Calculated properties

crystal; system; theory; remark; result
NH3-facilitated water attack on cluster-modeled SiO2 (Si(OH)2F-OSiH3) with Si-O bond rupture in an aqueous medium; associative pathway, 3 additional explicit waters, etchant concentration 1 mol/L; ωB97M-V/C-PCM//B3LYP-D4; this method missed its lab check; "Gibbs energy change ΔG for forming the prereaction complex from the separated reactants at 25 °C 15.0 kJ mol⁻¹; G_rel of the Si–O bond-forming, H-transfer transition state TS1 (25 °C, zero at separated reactants) 42.3 kJ mol⁻¹; ΔG(separated reactants → intermediate adduct) at 25 °C 9.0 kJ mol⁻¹; Gibbs free energy change ΔG on going from the separated reactants to the second TS (Si–O scission) at 25 °C 51.6 kJ mol⁻¹; ΔGPC relative to isolated reactants (T = 25 °C) 20.5 kJ mol⁻¹"
the aqueous cleavage of the Si-N bond of Si(NHSiH3)3-NH2 (a cluster model of silicon nitride) by HF; 3 further explicit waters, etchant at 1 mol/L, associative path; DLPNO-CCSD(T)/CBS//B3LYP-D4 plus ωB97M-V/SMD solvation; this method missed its lab check; "Gibbs energy change ΔG for forming the prereaction complex from the separated reactants at 25 °C 6.8 kJ mol⁻¹; Gibbs free energy of the first transition state (Si-F bond formation) relative to the separated reactants at 25 °C 23.2 kJ mol⁻¹; ΔG(separated reactants → intermediate adduct) at 25 °C -42.8 kJ mol⁻¹; Gibbs free energy change ΔG on going from the separated reactants to the second TS (Si–N scission) at 25 °C -20.0 kJ mol⁻¹; ΔGPC relative to isolated reactants (T = 25 °C) -44.5 kJ mol⁻¹"
Si-O bond breaking by HF2⁻(aq) in SiO2 modeled as a SiF3-OSiF3 cluster; associative pathway, 3 additional explicit waters, etchant concentration 1 mol/L; ωB97M-V/C-PCM//B3LYP-D4; this method missed its lab check; "Gibbs energy change ΔG for forming the prereaction complex from the separated reactants at 25 °C 17.0 kJ mol⁻¹; Gibbs energy change from the separated reactants to the first intermediate (adduct) at 25 °C -21.6 kJ mol⁻¹; Gibbs free energy of TS2 (Si–F bond formation and 4 H transfers) relative to the separated reactants at 25 °C 2.6 kJ mol⁻¹; Gibbs free energy of the second intermediate (adduct) relative to the separated reactants at 25 °C -47.0 kJ mol⁻¹; free energy of the third transition state (Si-O bond breaking) with respect to the isolated reactants at 25 °C -26.4 kJ mol⁻¹; free energy of adduct intermediate IM3 with respect to the isolated reactants at 25 °C -38.1 kJ mol⁻¹"
aqueous cleavage of the Si-H bond of Si(OSiH3)(SiH3)2-H (a cluster model of silicon's native oxide) by F⁻; associative pathway, 3 additional explicit waters, etchant concentration 1 mol/L; PBE0-D3(BJ)/SMD//B3LYP-D4; this method missed its lab check; "Gibbs energy change ΔG for forming the prereaction complex from the separated reactants at 25 °C 27.1 kJ mol⁻¹; ΔG(separated reactants → intermediate adduct) at 25 °C 33.4 kJ mol⁻¹; relative Gibbs energy of TS2 (Si-H cleavage and H transfer, 25 °C, separated reactants = 0) 81.6 kJ mol⁻¹; ΔGPC relative to isolated reactants (T = 25 °C) -28.3 kJ mol⁻¹"